isolated neutral K–Se atom pair, lowest electronic state located, positive if the negative end points away from Se / scalar-relativistic r2SCAN / electric dipole moment μ(r = 0.5 Å) -2.30 D / electric dipole moment μ(r = 0.6 Å) -0.75 D / electric dipole moment μ(r = 0.7 Å) -2.08 D / electric dipole moment μ(r = 0.8 Å) -2.81 D / electric dipole moment μ(r = 0.9 Å) -2.71 D / electric dipole moment μ(r = 1 Å) -2.66 D
amorphous In-Ga-O with In:Ga = 1:1, Ga atom (bonded to 4 O at 1.86 to 1.90 Å), pristine, quenched model 2 / r²SCAN (remark: such values missed their lab check; a learned potential made the glass) / ⁷¹Ga quadrupolar coupling constant C_Q -10.1 MHz / EFG asymmetry parameter η 0.66
Ni3Ti-type HfPt3, r2SCAN-optimized geometry / HSE06 + Boltzmann transport with a constant mean free path (remark: the same calculation in r2SCAN missed its lab check) / apparent carrier conc. n_Hall at 295 K (from magnitude of avg. RH) 0.813 ×10²² cm⁻³ / Hall-effect mobility at 295 K per nm of carrier mean free path 1.04 cm²/(V s)
Mo-substitutional Sn in freestanding ML 2H-MoSe2 / HSE06 (remark: such sites, shapes and spins missed their lab check) / Sn Bader charge, charge state -1 1.38 e / net spin magnetic moment (q = -2) 0.0 μB / minimum Sn–Se distance for defect charge -2 2.64 Å / Sn Bader charge, charge state -2 1.41 e
amorphous In-Ga-Zn oxide (In:Ga:Zn = 2:2:1), Ga atom (bonded to 4 O; 3.90 Å from the defect) at interstitial H (charge -1; as a hydroxyl; nearest metals In at 2.6 Å, In at 2.8 Å, In at 2.9 Å, Ga at 3.0 Å and In at 3.1 Å) / r²SCAN (remark: such values missed their lab check; a learned potential made the glass; the structure isn't a minimum in HSE06; metals trap two of the electrons, and in HSE06 such forms are almost never as stable as charge +1; includes a lasting rearrangement of the glass) / ⁷¹Ga quadrupolar coupling constant C_Q 15.8 MHz / EFG asymmetry parameter η 0.42
CH2NH(a) → CHNH(a) + H(a) on the Co(0001) facet / harmonic transition-state theory on optB88-vdW//rev-vdW-DF2 (remark: the same calculation in rev-vdW-DF2 missed its lab check on barriers) / log10 of the rate constant of the forward reaction in s⁻¹ at 200 °C 11.2 / log10 of the rate constant of the forward reaction in s⁻¹ at 300 °C 11.6 / log10 of the rate constant of the forward reaction in s⁻¹ at 400 °C 11.8 / log10 of the reverse rate coefficient in s⁻¹ per surface site at 300 °C, for unit coverages of the reacting species 8.3 / log10 of the probability of reaction per surface impingement from the gas at 300 °C 0.0
aqueous-phase Si–C bond cleavage by H2O in Si(OH)3-CH2SiH3 (SiC or SiCO cluster model), direct mechanism in pure water, no adduct, 2 extra explicit H2O / B3LYP-D4/C-PCM (remark: this method missed its lab check) / free energy rise between the two structures that determine the ωB97M-V barrier (25 °C) 203.2 kJ mol⁻¹
α-quartz SiO2(0001) with 9.7 geminal silanols per nm², F atom (in CF2; bonded to C; one of 2 alike) of reacted CF2 (turned into CHF2O (with OH from the slab, on Si)), coverage 0.70 per nm² / r2SCAN ΔSCF on r2SCAN+rVV10 geometries (remark: its lab check passed, but had no case like this; other products may be lower) / F 1s core-level binding energy (CLBE, from the surface's pre-adsorption vacuum level, aligned to one measured peak) 692.38 eV
transition-state structure for O diffusing into CoSi(100) (Co/Si termination), 1.3 O/nm², most stable surface site ↔ most stable subsurface site within the top 2.15 Å / rev-vdW-DF2 / height of O relative to the top atomic plane of the clean surface -0.53 Å / d_min(O–Si) 1.66 Å / d_min(O–Co) 1.85 Å / Bader effective charge of O -1.40 e
formation of the NH3⁺/AuCl⁻ ion pair in electron collisions with free AuCl(NH3) molecules / PBE0-D3(BJ)//ωB97X-D3(BJ) (remark: not checked against measurements) / 0 K thermochemical threshold energy 9.89 eV
aluminum nitride, complex of boron replacing aluminum and an aluminum monovacancy, charge 0, spin 3/2, about C1 symmetry, nucleus: Al with 4 N at 1.86 to 1.91 Å, 5.28 Å from the atom with the most spin / r2SCAN on HSE06 geometries / net spin within the atom's Voronoi cell -0.002 electrons
monoclinic hafnia [No. 14], arsenic replacing oxygen, most stable geometry for each charge state / DD-r2SCAN (remark: not checked against measurements) / lowest eigenvalue of the elastic dipole tensor in charge state -1, with the Fermi level at the VBM (positive for lattice expansion) -0.9 eV / intermediate principal double-force moment of the defect (elastic dipole, positive = expansive), charge -1, Fermi level at the top of the valence band 14.3 eV / largest principal elastic dipole component, q = -1, Fermi level referenced to and set at the VBM (positive sign for lattice dilation) 30.6 eV